Computed values

r²SCAN predicts that ZrGa2-type TiAl₂ has a maximum first-shell bond length around aluminum of 2.884 angstrom.

MACE-MPA-0 (machine-learned potential) predicts that Mn₄FePtPd₄ (P4mm, #99) (remark: not the ground state; doubtful: it relaxed to a cell whose proportions differ from the given one's by over 8%) has a B_0 of 139 GPa.

r²SCAN gives La6In3PSe2 (C2/m) an electronic density of states near the Fermi level (within about 0.4 eV) of 0.619 states/eV per atom, a Voigt–Reuss–Hill shear modulus of 25.72 GPa, a Hill-averaged Young's modulus of 66.75 GPa, a polycrystalline Poisson's ratio ν (Hill average) of 0.297, a longitudinal sound speed in the polycrystalline material of 3.862 km s⁻¹ and a transverse elastic wave velocity in the polycrystal of 2.073 km s⁻¹.

LDA gives Mo₃Cu (Pm3̄n, #223) an electronic density of states near the Fermi level (within about 0.2 eV) of 0.839 states/eV per atom.

GGA-PBEsol predicts that Cu₂Bi₂SnO₄SeS (Cmcm, #63) has an electronic density of states near the Fermi level (within about 0.4 eV) of 0.169 states/eV per atom.

rVV10 gives Sn3Si3C4Ge2 (P3m1) (at 2 GPa) an electronic density of states near the Fermi level (within about 0.4 eV) of 0.137 states/eV per atom.

HSE06+D3 gives H₄GeNCl₃ (R3, #146) a calculated energy gap of 3.7 eV.

GW (G₀W₀@r2SCAN) predicts that Sn₃GeS₄Se₄ (P2/m, #10) has a calculated smallest direct gap of 1.502 eV.

HSE06 gives K2BaMnV2O8 (P-3m1) (+1% biaxial strain in the (11-20) plane) a net magnetic moment μ of 0.4 μB/atom.

HSE06 predicts that AlGa (Cmcm, #63) (remark: doubtful: it relaxed to a cell whose proportions differ from the given one's by over 8%) has a calculated energy gap of 0.0 eV.

r²SCAN gives Pb₂Zn₃Te₅ (R3m, #160) (at 3 gigapascals) a cell volume per atom of 32 Å^3/atom.

SOGGA gives Mg₂Ge₂P₃As (Amm2, #38) (P1 configuration, 50% heteroatomic pairs) (remark: doubtful: it includes the strain energy of another functional's geometry) a ΔE relative to the C2 configuration of 120.9 meV atom⁻¹.